Calculated properties

crystal  system  functional  remark  transition level above valence band of amorphous Hf0.5Zr0.5O2 (+2/0) [eV]
oxygen vacancy (V_O) close to the interface between amorphous Hf0.5Zr0.5O2 and amorphous SiO2  3.1 Å from interface 1 in a-SiO2, coordinated by 2 Si  HISS  one site in one model; not converged with the cell's size; the same calculation in HSE06 missed its lab check  3.50